First-principles data

| formula | functional | remark | result |
|---|---|---|---|
| F-43m TiPtSn(110)/I-42d CuGaSe2(110) stack | r2SCAN+rVV10 | - | interfacial work of separation 1.63 J m-2; shortest interatomic distance across the interface 2.54 Å; interface dipole (ID) -0.475 eV |
| P-3m1 Ag2BaS2(0001)/P-3m1 La2O3(0001) stack | r2SCAN+rVV10 | - | interfacial work of separation 0.665 J m-2; shortest interatomic distance across the interface 2.40 Å; interface dipole (ID) 0.416 eV |
| Im-3m Li(110)/P6_3mc AlN(10-10) stack | r2SCAN+rVV10 | this method failed a lab check: work of separation | interfacial work of separation 1.57 J m-2 |
| Pnma SrCaSn(100) on P63mc AlN(10-10) | r2SCAN+rVV10 | - | interfacial work of separation 1.54 J m-2; shortest interatomic distance across the interface 2.39 Å; interface dipole (ID) -1.20 eV |
| P4/mmm BaNb4O6(001)/Fddd TiSi2(010) stack | r2SCAN+rVV10 | - | interfacial work of separation 1.35 J m-2; shortest interatomic distance across the interface 2.06 Å; ΔΦ (BaNb4O6 relative to TiSi2) -1.46 eV |
| Fd-3m ZnRh2O4(100) on Pm-3m RbCaF3(100) | r2SCAN+rVV10 | - | interfacial work of separation 1.07 J m-2; shortest interatomic distance across the interface 2.04 Å; interface dipole (ID) 0.687 eV |
| Im-3m Ta(110)/Fm-3m KCl(100) stack, fit 2 | r2SCAN+rVV10 | this method failed a lab check: work of separation | interfacial work of separation 0.364 J m-2 |
| Pm-3m Na3OCl(110)/I-42d CuGaSe2(110) stack | r2SCAN+rVV10 | - | interfacial work of separation 0.285 J m-2; shortest interatomic distance across the interface 2.81 Å; interface dipole (ID) -1.07 eV |
| Fm-3m SrO(100)/I-43d Bi4Ge3O12(100) stack | r2SCAN+rVV10 | - | interfacial work of separation 1.21 J m-2; shortest interatomic distance across the interface 1.78 Å; interface dipole (ID) -2.30 eV |
| In(101) on top of rock salt-structured VN(110) | r2SCAN+rVV10 | - | interfacial work of separation 1.87 J m-2; min(W_sep, 2γ_metal) 1.03 J m-2; Young contact angle θY 0 deg; interfacial separation 2.13 Å |
| I4/mmm WSi2(110)/R-3m Sr3P2O8(0001) stack | r2SCAN+rVV10 | this method failed a lab check: work of separation | interfacial work of separation 0.580 J m-2 |
| P6_3/mmc Na3As(0001)/Pm-3m BaSnO3(100) stack | r2SCAN+rVV10 | - | interfacial work of separation 1.72 J m-2; shortest interatomic distance across the interface 2.29 Å; interface dipole (ID) -1.80 eV |
| Fm-3m InTe(110)/Fd-3m ScNi2(110) stack, fit 4 | r2SCAN+rVV10 | - | interfacial work of separation 2.47 J m-2; shortest interatomic distance across the interface 2.49 Å; ΔΦ (InTe relative to ScNi2) -0.00780 eV |
| Pmmn Cu3Al(100)/P4_2/mnm TaO2(101) stack, fit 4 | r2SCAN+rVV10 | - | interfacial work of separation 1.78 J m-2; shortest interatomic distance across the interface 1.90 Å; ΔΦ (Cu3Al relative to TaO2) 1.58 eV |
| Im-3m V(100)/Fm-3m LaSe(100) stack | r2SCAN+rVV10 | - | interfacial work of separation 1.91 J m-2; shortest interatomic distance across the interface 2.62 Å; ΔΦ (V relative to LaSe) 1.40 eV |
| Fm-3m Pt(110)/C2/c BiVO4(11-1) stack | r2SCAN+rVV10 | this method failed a lab check: work of separation | interfacial work of separation 1.25 J m-2 |